Formula & System & Method & Remark & σ$_{surf}$ along the 5.11 Å cell vector (tension-positive convention) [N/m] & Surface stress component perpendicular to the 5.11 Å axis (positive in tension) [N/m] & Magnitude of the surface shear stress along the 5.11 Å cell edge [N/m] \\
\hline
freestanding (001)-oriented monoclinic Hf$_{0.5}$Zr$_{0.5}$O$_{2}$ (P21/c) thin film with a thickness of 6 cation layers & alternating Hf/Zr layers, coverage of 2 HCl per 27 Å² surface cell on each side & r2SCAN+rVV10 & not checked against measurements & -3.96 & -1.79 & 1.09 \\